Calculated properties

Q: What does r2SCAN+rVV10 give for K2Te14Zn13 (No. 137)?
A: The modulus of rigidity (G) is 22 GPa and the tensile modulus is 58 GPa.

Task: estimate the DFT (r2SCAN) result for Co4Cu3Mg3Sb7Ti4 (No. 146).
Answer: mean atomic volume 17.8 Å^3/atom

Q: What does r2SCAN+rVV10 give for Bi2Br2Pd5Te6 (No. 164)?
A: The net magnetic moment μ is 0.00 μ_B/atom.

Q: What does r2SCAN+rVV10 give for CsHf3Sb2 (No. 164)?
A: The formation energy is -0.41 eV per atom.